Computed values

| Compound | Symmetry | Method | Remark | Energy of mixing from PbS and CdS in the Fm-3m structure [meV/atom] |
|---|---|---|---|---|
| PbCdS₂ | C2/m | PBEsol | doubtful: the cell and its end members may not have kept one structure | 19.67 |